Simulation summary

Calculations on tetragonal silver perrhenate in I41/a with r2SCAN+rVV10 yield a net magnetic moment of 0.00 μB/atom.
Calculations on trigonal hafnium molybdate in P-31c with r2SCAN+rVV10 yield a formation energy of -2.56 eV/atom.
Calculations on hexagonal C4SiTi6 in P63/mmc with r2SCAN yield a formation energy of -0.89 eV/atom.
With r2SCAN, we obtain for orthorhombic thallium metavanadate in Pbcm a formation energy of -2.10 eV/atom.
With r2SCAN, we obtain for trigonal Hf2N2S in P-3m1 a shear modulus of 88 GPa and a Young's modulus of 227 GPa.
Calculations on tetragonal Mo4Ta5 in I4/mmm with r2SCAN yield a density of 14.13 g/cm³, an energy above competing phases of 21 meV/atom, a cohesive energy of 7.09 eV/atom and a states at Fermi level of 0.64 per eV per atom.
With r2SCAN, we obtain for the (101) tetragonal platinum(II) sulfide surface in P42/m a surface energy of 1.14 J/m2.
Calculations on SrWN3 in P21/c with HSE06 yield a calculated band gap of 1.73 eV.
With r2SCAN, we obtain for the (01-15) rhombohedral CaOSc2 surface in R-3m a surface energy of 0.69 J/m2.
Calculations on orthorhombic Ag2Cs2Te4Zr in C222 with HSE06 yield a calculated band gap of 1.98 eV.
With HSE06, as a correction to r2SCAN+rVV10, we obtain for the (100) monoclinic Br4CsNbS surface in C2 an ionisation energy by HSE06 of 7.51 eV and an electron affinity by HSE06 of 4.80 eV.
With r2SCAN, we obtain for monoclinic NaPdSr2 in C2/m a volume of 37.3 Å³/atom.